Computed values

* borophosphosilicate glass (Si28B6P4O75, B:P:Si = 3:2:14), one NO molecule, TS at the diffusion bottleneck of one supercell, ring containing 4 Si, 1 B, 2 P and 7 O, centred 1.88 Å from the nearest atom of the undistorted network, closest approach N···O 2.33 Å: r2SCAN+rVV10 (remark: the glass is a bond-switching model; the search can miss sites where the gas takes an electron or reacts) highest harmonic frequency from the guest-only partial Hessian 1940 1/cm, harmonic vibrational frequency of the guest's 2nd highest mode with the glass atoms frozen 340 1/cm, rigid-host harmonic frequency ω of guest mode 3 (in descending order of frequency) 270 1/cm, harmonic wavenumber ν̃ of the 4th highest guest mode in a rigid glass matrix 240 1/cm, harmonic wavenumber ν̃ of the 5th highest guest mode in a rigid glass matrix 190 1/cm
* single missing O atom in a stack of amorphous HfO2 between two Pt(111) electrodes, in a-HfO2, 7.9 Å from the outermost atomic plane of the electrode at interface 2, coordinated by 3 Hf, 9.9×10¹³ cm⁻²: LAK (remark: one site in one model; includes a wider rearrangement of the stack; a lone defect's would differ; run without spin; not checked against measurements) E_form (EF = electrode Fermi level, μ referenced to molecular O2) 3.57 eV, reaction energy for O scavenging from this site by the electrode, interstitial incorporation in its interior (negative = exothermic) 4.53 eV, segregation energy of this site's O to the nearer interface (negative = segregation favored) 2.11 eV
* NiSi in Pmmn, (111) top surface, current along [1-10], single crystal, fully diffuse surfaces, setting with a < b: r2SCAN + a Boltzmann size-effect model (remark: not checked against measurements; its bulk resistivity comes from a calculation that missed its lab check) resistivity of a 5 nm wide square wire at 295 K 37.2 μΩ cm, resistivity of a 10 nm wide square wire at 295 K 24.4 μΩ cm, resistivity of a 20 nm wide square wire at 295 K 17.7 μΩ cm
* amorphous HfO2 with 6.7 OH/nm², reaction O-H* + HfCp(NMe2)3 → O-Hf(C5H5)(NMe2)2* + HNMe2 (HfCp(NMe2)3 = (cyclopentadienyl)tris(dimethylamido)hafnium) at a full inhibitor layer of acetic acid (bound by AcOH + OH* → C2H3O2* + H2O; 6.7 per nm²), less one molecule per cell,, 1.19 nm² supercell, gas pressure 10 Pa: transition-state theory on ωB97M-V//r2SCAN+rVV10 (remark: not checked against measurements; a surface atom is drawn up, over an unknown barrier; from a constrained structure, not a true saddle; one patch of a glass that a learned potential made; other bonds change too; the top may be a constrained point on the way into the layer; with estimated vibrations) log10 of the backward rate constant (s⁻¹) at 250 °C -10.0
* amorphous Ta2O5 with 4.7 OH per nm², band of the O-H stretch of OH bonded to two Ta (the higher in wavenumber of 2 such; one mode per cell), 1.3 nm² cell: DFT (PBEsol) (remark: such values missed their lab check in r2SCAN+rVV10; one small patch, and a learned potential made the glass) band position (harmonic approximation) 3714 1/cm
* amorphous SiO2 with 4.1 OH/nm², inhibitor layer of hexanethiol (bound by HexSH + OH* → C6H13S* + H2O), lateral cell area: 1.45 nm²: rev-vdW-DF2//r2SCAN+rVV10 (remark: r2SCAN+rVV10 missed its lab check on layers' densities and losses; one patch of a glass that a learned potential made; the full layer is unfavourable at 200 °C and 100 Pa; the slab has a lower form; this layer may not form) coverage at saturation, defined by site exhaustion or by further molecules gaining over 0.7 eV less than the first 3.4 molecules per nm²
* clean W(110) surface after addition of 4.7 H/nm², recoil ejection of H from the surface, outward normal impulse on an outermost hydrogen atom bound to the surface via 3 tungsten neighbors, 0.85 nm² simulation cell at 0 K: r2SCAN+rVV10 on r2SCAN geometries (remark: the same calculation in r2SCAN missed its lab check on differences between elements' cohesive energies) E_removal (neutral H to infinite separation, unrelaxed) 3.21 eV
* monoclinic P21/c ZrO2 co-doped with Mg (3.12%) and Ta (6.25%) on the cation sublattice, zero stress, one Zr29Ta2MgO64 special quasirandom structure (SQS): r2SCAN+rVV10 εr^S (static, mean) 20.2, lowest eigenvalue of the clamped static dielectric tensor 16.4, middle principal static relative permittivity at fixed strain 21.2, greatest principal value of the static relative permittivity tensor at zero strain change 22.9
* thermal ALD of Ir on Ir(111) from Ir(CH2CHCHCH2)Cp, then O2, then NH3, doses: 10 Pa for 2 s then 100 Pa for 10 s then 100 Pa for 10 s, with 5 s purges: a mean-field microkinetic model on r2SCAN+rVV10//rev-vdW-DF2 (worse than guessing on published processes) (remark: this model missed its lab check; the model has no sink for the precursor's carbon, so any that stays limits growth; no sign that the precursor is stable) highest temperature of the ALD window, scanned from 50 to 400 °C 400 °C
* (0001) surface of β-Si3N4 with NH2 and NH coverages of 6.0 and 6.0 nm⁻², F atom (no bond to the surface; accepting 4 H bonds from N) of reacted XeF2 (split into Xe (with no bond to the surface), F (with no bond to the surface) and F (on Si)), surface coverage 0.67 nm⁻²: HSE06 ΔSCF on r2SCAN+rVV10 geometries (remark: its lab check passed, but had no case like this; other products may be lower) F 1s BE (vs. E_vac of the adsorbate-free surface, one-point calibration to experiment) 685.20 eV
* Ga-substituted Al0.67Sc0.33N in the layered hexagonal phase, kept flat, with Ga at 16.7% cation-site occupancy, epitaxial constraint: wurtzite-phase (0001), biaxial strain +2%, single quasirandom configuration, Al24Sc16Ga8N48: HSE06 on r2SCAN+rVV10 geometries (remark: this method missed its lab check) calculated band gap (counting any defect levels) 2.72 eV
* pristine Ru(0001), reaction Ti(NMe2)4 → C8H23N4Ti* + H* (by C-H scission; Ti(NMe2)4 = tetrakis(dimethylamido)titanium) at a full inhibitor layer of bis(dimethylamino)dimethylsilane (bound by SiMe2(NMe2)2 → SiC6H17N2* + ½ H2; 1.9 per nm²), 1.57 nm² supercell, gas pressure 10 Pa: transition-state theory on r2SCAN+rVV10 (remark: not checked against measurements; the inhibitors move aside, over an unknown barrier; with estimated vibrations) Ea(from adsorbed state, 250 °C) in the Arrhenius rate law 1.02 eV, log10(ν / s⁻¹) of the reaction out of the adsorbed state at 250 °C 8.1, log10 of the rate constant from the adsorbed state in s⁻¹ at 250 °C -1.7, log10 of the backward rate constant (s⁻¹) at 250 °C 8.4, log10 of the reaction probability per surface collision at 250 °C -14.9
* O_i in low-density a-InGaZnO4 (ρ = 5.24 g/cm³), charge -2, as an oxide ion, with O bonded to Zn at 1.95 Å, In at 2.11 Å, In at 2.20 Å: DFT (r2SCAN) (remark: a learned potential made the glass) highest local vibrational mode frequency of the defect (harmonic, frozen host) 527 1/cm, Bader charge on that O atom -1.28 e
* 4H-SiC in P63mc, B on C's site next to F on C's site, 4H polytype, charge +1, spin 1/2, on the quasi-cubic site of C and the quasi-cubic site of C, about C1 symmetry, nucleus: Si with 4 C at 1.87 to 1.89 Å, 2.91 Å from the atom with the most spin: PBEsol on HSE06 geometries (remark: this charge is never the stable one) net unpaired spin inside the atomic Voronoi polyhedron 0.019 electrons
* Ir(111)/double-layer graphene coincidence interface containing Th, substituting on the most open Ir site, one solute atom per 0.83 nm², matched at 13:16 surface cells, rotated by 13.9°, graphene strained by -0.5% and -0.5%: r2SCAN+rVV10 (remark: not checked against measurements; an idealized interface, with no sites tried inside the graphene) ΔE_seg (bulk Ir substitutional reference, negative = exothermic segregation) -5.03 eV
* perovskite SrSnO3, (001) film at -1% biaxial strain, space group P21/m, pseudocubic axes a ≤ b: PBEsol on r2SCAN+rVV10 geometries (remark: not checked against measurements) ⟨Z*aa⟩ of Sr 2.53 e, mean Born charge of strontium in the b direction 2.49 e, average dynamical effective charge of strontium in the c direction 2.57 e, ⟨Z*aa⟩ of Sn 4.25 e, mean Born charge of tin in the b direction 4.26 e, average dynamical effective charge of tin in the c direction 4.31 e